1. low-density amorphous InGaZnO$_{4}$ (5.53 g/cm³), O atom (bonded to 4 In; 3.01 Å from the defect) at interstitial H (charge +1; as a hydroxyl; nearest metals Zn at 2.5 Å, In at 2.6 Å, In at 2.6 Å, In at 2.7 Å and Ga at 2.9 Å): HSE06 on r2SCAN geometries (remark: such values missed their lab check; a learned potential made the glass) quadrupole coupling C_Q of ¹⁷O 2.36 MHz